ωB97M-V/SMD//B3LYP-D4 with 12 explicit outer waters predicts that [Bi(C2H4NO2)2(H2O)4]⁺(aq) (square antiprismatic, singlet, ligand bound by 2 amine N and 2 carboxyl O; ligand, in any protonation state: glycinate) has a total IAO charge of the explicit outer hydration shell of 0.17 e. ωB97M-V/SMD//B3LYP-D4 with 12 explicit outer waters predicts that the aqueous species WF4(OH)(H2O)⁻ (triplet state, octahedral geometry) has a total IAO charge of the explicit outer hydration shell of -0.13 e. ωB97M-V/SMD//B3LYP-D4 with 12 explicit outer waters gives [Mn(SO4)2(H2O)4]2- in aqueous media (octahedral, sextet, ligand bound by 2 sulfuryl O; ligand, in any protonation state: sulfate) a total IAO charge of the explicit outer hydration shell of -0.36 e. ωB97M-V/SMD//B3LYP-D4 with 12 explicit outer waters predicts that the aqueous species Sn(C2H6O7P2)(OH)(H2O)⁻ (seesaw, singlet, ligand bound by 2 phosphoryl O, protonated at alcohol O and phosphoryl O ×2; ligand, in any protonation state: 1-hydroxyethane-1,1-diphosphonate) has a total IAO charge of the explicit outer hydration shell of -0.29 e.